Calculated properties

r²SCAN predicts that Na2Ba5In8Se5 (sodium barium indium selenide) (I4/mmm) has a mass density of 5.28 g/cm³, an energy relative to the most stable decomposition products of 52 meV per atom, an energy of cohesion of 3.43 eV per atom and a N(EF) of 0.20 per eV per atom.
PBEsol gives a NiAs-type nickel monoantimonide(21-31) slab (no spin) a surface energy γ of 1.11 J/m².
r2SCAN+rVV10 predicts that a Hg10TiGe4Te20(001) slab (I-4) (remark: may be polar) has a surface energy γ of 0.45 J/m².
the study of adsorption in HSE06 (starting from r2SCAN's structures) predicts that a wurtzite beryllium telluride(11-20) slab (slab: large) has a CO adsorption energy (HSE06) of -0.68 eV.
RPBE gives the (010) surface of MgZn2O3 (Cc) a hydrogen adsorption energy calculated with the RPBE functional of 0.22 eV.
LDA gives KSc9Mg9B30 (potassium scandium magnesium boride) (P31m) a net magnetic moment μ of 0.00 Bohr magnetons per atom.
r²SCAN predicts that the (100) surface plane of Ba-Pd-Pt-In compound BaPdPtIn2 (P4/nmm) has a surface energy γ of 0.79 J/m².
r²SCAN gives the (001) surface plane of Mg-Rh-Pd-Bi compound Mg5RhPd5Bi (P4/nmm) (remark: on (001), S nearest to Bi, H to Rh) a r2SCAN H2S(g) dissociative chemisorption barrier of 0.45 eV, a r2SCAN H2S* dissociation barrier of 0.61 eV and a H2S dissociation TS energy (r2SCAN) of 0.45 eV.
a learned potential, on a structure that the potential relaxed and DFT didn't gives SrZr2RuSb (P4/nmm) a V_MLIP (MLIP-relaxed geometry, not DFT-relaxed) of 24.36 Å³/atom, a MLFF formation energy E_form of the MLFF-optimised structure without DFT re-optimisation of -0.734 eV per atom and a MLIP energy above competing phases (MLIP-relaxed structure, no DFT relaxation) of 106 meV per atom.
r²SCAN predicts that Sc6V13C18 (scandium vanadium carbide) (R-3) has a net magnetic moment μ of 0.00 Bohr magnetons per atom.
r²SCAN predicts that Zr4Co7Si6 (zirconium cobalt silicide) (Im-3m) has a B0 of 189 GPa.
r²SCAN predicts that the (01-12) surface of KTh2Te2Se (P-3m1) has a surface energy γ of 0.47 J/m².
r2SCAN+rVV10 gives a BiHf7Si7BO32(010) slab (Pmm2) an E_vac − E_CBM (semilocal DFT) of 7.24 eV and a semi-local DFT ionization potential (IP) of 7.95 eV.
r²SCAN predicts that a dilute Cu dopant in TiWC (titanium tungsten carbide) (P4/nmm) has an E_sol(Cu) of 1.02 eV, a Cu solution enthalpy at saturation of 1.02 eV, a misfit volume of Cu of -4.4 Å3 and an enthalpy of solution at saturation relative to that from the pure element of 0.00 eV.
r²SCAN gives the Pt-Ni-Al compound Pt2NiAl (I4/mmm) (remark: the magnetic order is undecided) a maximum on-site magnetic moment of 0.81 Bohr magnetons, a volume magnetization μ0M of 0.21 T and an absolute DOS spin polarization at EF of 77 %.
r²SCAN predicts that Ga4TiIr5O20 (gallium titanium iridium oxide) (Cmmm) has a maximum on-site magnetic moment of 0.68 Bohr magnetons, a volume magnetization μ0M of 0.03 T and an absolute DOS spin polarization at EF of 2 %.
derived from HSE06, and from the study of doping limits (r2SCAN, against HSE06's band edges) gives CaMg9Si10As20 (C2) a width of the Fermi-level window between the doping limits of 0.61 eV.
r²SCAN gives Li2Mg7Zn3O11 (P4/mmm) a volume of 9.7 Å³/atom.
PBEsol predicts that Nb7VO20 (niobium vanadium oxide) (Immm) has a modulus of elasticity in shear of 62 GPa and an E of 165 GPa.
r²SCAN predicts that a Mg16Zn16OTe31(001) slab (Cmm2) has a surface energy γ of 0.45 J/m².
HSE06 gives HgZn36Mn2PtTe40 (Pm) a calculated energy gap of 0.00 eV.
r2SCAN+U predicts that Ca4Ni11FeO16 (calcium nickel iron oxide) (R-3m) (remark: the magnetic order is undecided) has a maximum on-site magnetic moment of 3.46 Bohr magnetons, a volume magnetization μ0M of 0.21 T and a magnetic energy difference ΔE = E_other − EFM (lowest-energy other order) of -61 meV per magnetic atom.
evGW0 from r2SCAN gives Bi8In3IrTa4O28 (P1) a lowest direct quasiparticle bandgap at the evGW₀ level of 2.61 eV.
r²SCAN gives La16FeIr7O48 (P-1) a mass density of 6.97 g/cm³, an energy relative to the most stable decomposition products of 6 meV per atom and an energy of cohesion of 6.01 eV per atom.